amorphous-phase InGaZnO4, In atom (bonded to 6 O; 3.33 Å from the defect) at interstitial H (charge -1; as a hydroxyl; nearest metals Zn at 2.4 Å, Ga at 2.4 Å, Zn at 2.7 Å, In at 3.1 Å and In at 3.3 Å); LAK on r2SCAN geometries (remark: such values missed their lab check, which had only other elements; a learned potential made the glass; metals trap two of the electrons, and in HSE06 such forms are almost never as stable as charge +1; includes a lasting rearrangement of the glass); quadrupole coupling C_Q of ¹¹⁵In 87 MHz